DFT results

Within DFT (LDA), vacancy-ordered double perovskite Cs2WCl6 (Fm-3m, no. 225) is found to have a R(58.4 nm) from TDDFT of 13.4 %, a R(30.4 nm) from TDDFT of 0.29 %, a 1/α at 58.4 nm (TDDFT) of 9.3 nm and a 1/α at 30.4 nm (TDDFT) of 69.5 nm.
hexagonal GaS was studied in r2SCAN+rVV10, where its LTC in the direction of easiest heat flow at room temperature from the phonon Boltzmann equation at the r2SCAN level equals 40.82 W/mK.
Within Boltzmann equation in PET-MAD, on a structure that the potential relaxed and DFT didn't, V8O (P4_2/mnm, no. 136) (temperature: 300) is found to have a MLIP-predicted mean relative line width of the phonon modes at room temperature from the Peierls-Boltzmann equation of 0.68 %, an off-diagonal fraction κOD/κL at room temperature (phonon Boltzmann transport, MLFF) of 1.51 %, a four-phonon scattering fraction for heat-carrying phonons at room temperature (BTE, MLIP) of 6.0 % and a Λ at κ_cum/κL = 0.5 (MLP-based phonon BTE, 300 K) of 40.2 nm.
Within r2SCAN+rVV10, Cu2GeTe3 (Imm2) is found to have a V/N of 26 Å³/atom.
BiCu3S3 (P212121) was studied in DD-RSH-CAM with spin-orbit coupling, where its computed excess of the smallest direct bandgap over the fundamental bandgap at the DD-RSH-CAM level equals 0.14 eV.
Within r2SCANh, Sb2O3 (Pccn) is found to have a computed direct gap Eg^dir of 3.26 eV, a computed band gap including spin-orbit coupling of 3.25 eV, a calculated density of 5.67 g/cm3 and an energy above the lowest-energy combination of other phases of 8 meV per atom. In the lab, it shows an optical gap of 3.3 eV (orthorhombic) and a density of 5.67 g/cm³ (orthorhombic (valentinite), 298 K).
Within Boltzmann equation in the hybrid HSE06, BaMg3GeN4 (Cm, no. 8) is found to have a relative weight of the Wigner coherence term in κ_lat at room temperature (BTE with the HSE06 hybrid functional) of 3.07 %, a lattice thermal conductivity anisotropy ratio κ_max/κ_min at room temperature (BTE, HSE06) of 2.15, a lattice contribution to the thermal conductivity at room temperature, minimized over direction (Boltzmann equation, HSE06 hybrid functional) of 4.79 W/mK, an average fractional linewidth Γ/ω at room temperature from the HSE06 phonon BTE of 1.35 % and a directionally averaged HSE06 κL at room temperature of 7 W/mK.
β-Ca2SiO4 (P21/c) was studied in DFT (r2SCAN), where its LTC in the direction of easiest heat flow at room temperature from the phonon Boltzmann equation at the r2SCAN level equals 3.37 W/mK.
Cs5Ga3Se7 (C2/m, no. 12) was studied in an optimally tuned hybrid with spin-orbit coupling, where its computed Eg equals 4.2 eV.
Within r2SCAN+rVV10, the (110) facet of NaBi3O4Cl2 (Amm2, no. 38) is found to have a specific surface energy of 0.8 J/m2.
BaGa2B2O7 (Cmcm, no. 63) was studied in hybrid DFT (HSE06), where its computed Eg equals 6.0 eV.
RbPrTe4 (P4/nbm, no. 125) was studied in hybrid DFT (HSE06), where its HSE06 lattice thermal conductivity in the a direction at room temperature from the phonon BTE equals 1.28 W/mK, its HSE06 phonon thermal conductivity in the b direction at room temperature from Boltzmann transport theory equals 1.28 W/mK, its lattice part of the thermal conductivity parallel to c at room temperature (Boltzmann transport theory, HSE06 hybrid DFT) equals 0.41 W/mK, its HSE06 BTE mean free path Λ50 at 50% thermal conductivity accumulation at room temperature equals 17.7 nm, its direction-averaged LTC in the isotopically pure limit at room temperature (phonon BTE at the HSE06 level) equals 0.99 W/mK and its Γ_4ph/Γ_total of heat-carrying modes (300 K, BTE, HSE06) equals 8.8 %.
Within HSE06, on the structure from r2SCAN, of the electrons alone, at long wavelengths, EuLu2O4 (Pnma, no. 62) is found to have a Δn of 0.071 and an index of refraction of 2.040.
Within DFT (r2SCAN), V5SiC2 (Immm) is found to have a bulk elastic modulus of 245 GPa.
Cs2CaSe2 (Ibam, no. 72) was studied in r2SCAN+rVV10, where its LTC in the direction of easiest heat flow at room temperature from the phonon Boltzmann equation at the r2SCAN level equals 0.83 W/mK.
LN-type ZnSnO3 (temperature: 300, mass of: O, mass: 4.0) was studied in Boltzmann equation in the hybrid HSE06, with O's mass set to 4, where its average lattice thermal conductivity at room temperature from the Boltzmann transport equation (HSE06, mass of one element changed) equals 13.29 W/mK, its lattice thermal conductivity along the most conductive direction at room temperature from the Boltzmann transport equation (HSE06, atomic mass of one element changed) equals 14.24 W/mK, its lattice thermal conductivity along the least conductive direction at room temperature (BTE, HSE06, atomic mass of one element changed) equals 12.81 W/mK, its lattice thermal conductivity anisotropy ratio κ_max/κ_min at room temperature (BTE, HSE06, one element's mass changed) equals 1.11, its isotopically pure κ_lat at room temperature (orientational average, phonon BTE, HSE06, mass substitution on one element) equals 13.72 W/mK and its phonon ⟨Γ/ω⟩ at room temperature (HSE06, BTE, modified mass for one element) equals 1.70 %.
Within r2SCAN, quasi-harmonic to first order, AgCu2PSe4 (I-42m) is found to have an axial thermal expansivity (1/c)(dc/dT) at room temperature from the r2SCAN meta-GGA of -3.4 10⁻⁶/K.
ZnAlSbTe (Pmn2_1, no. 31) was studied in DFT (r2SCAN), where its formation energy from the elements equals -0.4 eV/atom.
Within DFT (r2SCAN), BaRh2Ga2 (Fddd, no. 70) is found to have a spectral width of the hyperbolic region of 0.00 eV, a CIELAB chroma C*ab of 8, a color coordinate L* of 78, an a* value of -1, a CIE 1976 colour parameter b* of 8 and a flat-surface absorptance averaged over the solar spectrum of 47 %.
Within r2SCAN+rVV10, the (011) surface of Na4SnO4 (P-1) is found to have a specific surface energy of 0.6 J/m2.
Within DFT (r2SCAN), Y3InO6 (Ia-3, no. 206) is found to have a V/N of 14 Å³/atom.
Within G0W0 from r2SCAN, hexagonal BaTiO3 (P63/mmc) is found to have a computed minimum direct G0W0 band gap without excitonic effects of 3.60 eV.
Cd2UO5 (C2/c, no. 15) was studied in DFT (r2SCAN), where its calculated density equals 7.70 g/cm3, its energy above the lowest-energy combination of other phases equals 22 meV per atom and its atomisation energy per atom equals 5.01 eV/atom.
Sc2GeTe4 (I-42d) was studied in hybrid DFT (HSE06), where its computed direct gap Eg^dir equals 0.82 eV.